{"compound": "CdMgSe2", "space_group": "P-4m2", "method": "RPA@r²SCAN", "energy of mixing ΔE_mix (reference states: MgSe and CdSe, both in space group F-43m) [meV/atom]": 4.675}